{"compound": "Ru3Ga", "space_group": "Fm-3m", "method": "HSE12s", "theoretical band gap [eV]": 0.00}
{"compound": "LuKSe2", "space_group": "P-3m1, No. 164", "method": "DD-r²SCANH", "theoretical E_g^dir [eV]": 4.127}
{"compound": "Nb2Pb2O7", "space_group": "C2/m, No. 12", "method": "GW (G0W0@r²SCAN)", "theoretical E_g^dir [eV]": 4.493}
{"compound": "Ga2S2Te", "space_group": "Cc", "method": "DFT-PBEsol", "atomic volume [Å^3/atom]": 25.1}
{"compound": "GaCu3Mg4", "space_group": "P4/mmm, No. 123", "method": "DFT-HSE06", "atomic volume [Å^3/atom]": 16.6}
{"compound": "Ag4SrBa3Se6", "space_group": "Cm, No. 8", "system": "-1.5% biaxial strain in the (100) plane, other dimensions held", "method": "DFT-r2SCAN", "remark": "doubtful: two programs disagree under PBEsol", "strain-induced change in total energy [meV/atom]": 4.409}
{"compound": "Zr2NbVN4", "space_group": "Pmm2", "method": "DFT-PBEsol", "remark": "without LO-TO splitting", "highest optical phonon frequency at Γ [cm^-1]": 704}
{"compound": "MgCuZn2", "space_group": "P63/mmc", "method": "DFT-r2SCAN", "length of lattice vector a [Å]": 4.183, "lattice parameter c [Å]": 8.117, "ρ [g/cc]": 5.904, "mean nearest-neighbour distance [Å]": 2.559}
{"compound": "molybdenum mononitride (MoN)", "space_group": "P-62m, No. 189", "method": "rVV10", "N(E) within ~0.2 eV of E_F [states/eV per atom]": 0.861}
{"compound": "Zn4SSe3", "space_group": "Cm", "system": "-1.5% biaxial strain in the (001) plane", "method": "DFT-r2SCAN", "lowest optical phonon frequency at Γ (imaginary shown as negative) [cm^-1]": 55.24, "average high-frequency dielectric constant": 6.158, "isotropically averaged refractive index n(λ → ∞)": 2.482}
{"compound": "FeSr2O3", "space_group": "Immm, No. 71", "method": "DFT-HSE06", "remark": "doubtful", "ΔH_f [eV/atom]": -2.40}
{"compound": "Al5Ta3", "space_group": "Cmmm, No. 65", "method": "PET-OMAD-S (machine-learned potential)", "remark": "without LO-TO splitting", "highest optical phonon frequency at Γ [cm^-1]": 335}